Calculated properties

bilayer of BiTeCl (Te-Bi-Cl from the bottom) sliding from AbC AbC to AbC BcA stacking, stacking order: bottom → top, anions: uppercase by r2SCAN+rVV10 (remark: not checked against measurements) -> absolute electrostatic potential step across an isolated BiTeCl layer on this lattice 0.980 V, change in the vacuum-to-vacuum electric potential difference, top minus bottom 59.4 mV, 2D ferroelectric polarization (half the magnitude of the out-of-plane dipole change per area on switching) 0.263 pC/m, interlayer binding energy (AbC AbC stacking) 12.75 meV Å⁻², energy barrier for sliding out of AbC AbC stacking 20.77 meV per unit cell, ΔE_b/A for sliding out of AbC AbC stacking 1.330 meV Å⁻²